We ran r2SCAN-D4//ωB97X-D3(BJ) on the gas-phase dissociative ionization e⁻ + MgCpBr → MgCp + Br⁺ + 2 e⁻ (remark: not checked against measurements) and found that its 0 K thermochemical limit for the reaction is 16.07 eV.
We ran r2SCAN on an O atom (bonded to 1 Ga and 2 Zn; 3.97 Å from the defect) at an O vacancy (charge 0; the missing O was bonded to 1 In, 1 Ga and 1 Zn; nearest metals Zn at 1.6 Å, Ga at 1.9 Å, In at 1.9 Å, Ga at 2.6 Å and Ga at 3.0 Å) in a-InGaZnO$_4$ (remark: such values missed their lab check; a learned potential made the glass) and found that its ¹⁷O quadrupolar coupling constant C_Q is 4.05 MHz and its EFG asymmetry parameter η is 0.80.